Computed values

crystal & case & theory & remark & shortest bond length O-Hf [Å] & longest bond length O-Hf [Å] \\
\hline
non-crystalline HfO$_2$ carrying 6.7 OH per nm² of surface & surface O atom (bonded to 3 Hf; 3.9 Å below the adsorbate-free surface's top heavy atom) beside intact adsorbed TaCl5, coverage 0.84 × 10¹⁴ cm⁻² & r²SCAN+rVV10 & one small patch, and a learned potential made the glass; a bond of the surface opens & 2.00 & 2.17 \\